Simulation summary

* Ti5Ni4CuGaGe4 [R3m], temperature: 300: r²SCAN lattice thermal conductivity along c at 300 K by the Boltzmann equation in r2SCAN 16.73 W/(m K), rise in the lattice thermal conductivity in r2SCAN at 300 K with one isotope of each element 8.0 %
* CdSbAs [I2_12_12_1], temperature: 900, bands: hse06, carriers: holes, doping: 19: AMSET without the carriers' screening of phonons (r2SCAN's bands fitted to HSE06's, with spin-orbit coupling) Seebeck coefficient with 10¹⁹ holes per cm³ at 900 K by AMSET 306 μV/K, peak power factor with holes at 900 K by AMSET 19.4 μW/(cm K²), peak power factor with holes at 900 K by AMSET along the best axis 24.0 μW/(cm K²), ratio of the best axis's peak power factor with holes at 900 K by AMSET to the worst axis's at that doping 1.7, peak figure of merit with holes at 900 K for an assumed lattice 0.80
* Cs3AlO3 [P21/c], temperature: 300: Boltzmann equation in PET-MAD, on a structure that the potential relaxed and DFT didn't share of the lattice thermal conductivity that is tunnelling between modes at 300 K by the Boltzmann equation in a learned potential 46.95 %, share of the heat-carrying phonons' scattering that is by four-phonon collisions at 300 K by the Boltzmann equation in a learned potential 14.5 %, free path beyond which half of the heat is carried at 300 K by the Boltzmann equation in a learned potential 2.6 nm, lattice thermal conductivity along a at 300 K by the Boltzmann equation in a learned potential 0.52 W/(m K), lattice thermal conductivity along b at 300 K by the Boltzmann equation in a learned potential 0.35 W/(m K), lattice thermal conductivity along c at 300 K by the Boltzmann equation in a learned potential 0.53 W/(m K)
* PrNdTe2 [P-3m1]: r2SCAN+rVV10 (remark: 4f moments left out) net magnetic moment 0.0 μB per atom
* P [Cmc21]: HSEsol computed least direct gap 2.35 eV, density 2.32 g/cm³, energy above competing phases 20 meV/atom [experiment: P (A17, Cmce): band gap = 0.3 eV; P (white (cubic), I-43m): density = 1.83 g/cm³]
* CsNaCaI3Br [Pnma]: r²SCAN shear modulus 7 GPa, Young's modulus 17 GPa
* ZrPd2 [I4/mmm], (103) surface: r²SCAN surface energy 1.8 J/m²
* LiAgInAlSe4 [I-4]: HSE06+D3 computed band gap 2.5 eV
* Nb2MoSe [P4/nmm]: r²SCAN density 8.04 g/cm³, energy above competing phases 88 meV/atom, cohesive energy 5.69 eV/atom, states at Fermi level 0.63 per eV per atom
* TiPd3Pt4 [I4/mmm], (116) surface: r²SCAN work function 5.1 eV
* NbGeAs [P4/nmm]: r²SCAN net magnetic moment 0.0 μB per atom
* ZnInAl3As4Se [P1]: HSE06 formation energy -0.6 eV per atom
* Sb2O2ClF [P-1]: r2SCAN+rVV10 volume 19 Å³ per atom
* CsLuMg6S8 [R-3m]: HSE06 computed band gap 3.5 eV
* ZrTiRu4Ge2 [P4/mmm], temperature: 300: r²SCAN lattice thermal conductivity along c at 300 K by the Boltzmann equation in r2SCAN 16.87 W/(m K)
* CaMg3Ti4O12 [R3]: a fit to the RPA's screening (on r2SCAN's bands) inverse range of the screening 1.43 Å⁻¹
* V3Zn2N [P4_132]: r²SCAN spin polarisation of the current, negative for the minority spin 0.00 %, lowest plasma frequency of any direction 1.44 eV, highest plasma frequency of any direction 1.44 eV, resistivity times mean free path 45.2 10⁻¹⁶ Ω m², resistivity times mean free path, along the best axis 45.2 10⁻¹⁶ Ω m², resistivity times mean free path, along the worst axis 45.2 10⁻¹⁶ Ω m²
* SrLa3Mn4Sn4 [P4/nmm]: r²SCAN net magnetic moment 0.0 μB per atom
* Hf7SiO16 [P1]: r2SCAN+rVV10 volume 11 Å³ per atom
* TiMoRe2 [Fm-3m]: r²SCAN volume 15 Å³ per atom
* BaIrF6 [R-3]: r²SCAN (remark: the magnetic order is undecided) largest atomic moment 0.51 μB, magnetisation 0.10 T, lead of parallel spins over the best other order 0.0 meV per magnetic atom
* Tc6GeSi [P4/mmm]: PBEsol density 10.49 g/cm³, energy above competing phases 68 meV/atom, states at Fermi level 0.73 per eV per atom
* YCu3S3 [R-3], (11-26) surface: r²SCAN surface energy 0.5 J/m²
* Cs2LiVO4 [Cmc2_1]: r²SCAN net magnetic moment 0.0 μB per atom